At the DFT-r2SCAN level, a (0001)-oriented surface of layered perovskite Ti₄La₄BaO₁₅ shows a VBM depth below vacuum of 5.5 eV. According to r²SCAN+rVV10, a (101)-oriented surface of OsK₂O₂Cl₄ (I4/mmm, tetragonal) has a VBM depth below vacuum of 6.1 eV.